Calculated properties

r²SCAN run on KSbSe2 in No. 13 finished: directionally averaged hole effective mass (harmonic mean) = 1.389 m₀